At the LDA level, TiV3Co2Pd2Si4 [Pm] (remark: doubtful: it includes the strain energy of another functional's geometry) shows a formation energy referenced to the Pm phases of TiV3Co4Si4 and TiV3Pd4Si4 of 8.943 meV/atom.